| Crystal | Symmetry | Method | Density [g/cm³] | Cohesive energy [eV/atom] |
|---|---|---|---|---|
| Li2HfI6 | R3 | r²SCAN+rVV10 | 5.18 | 3.25 |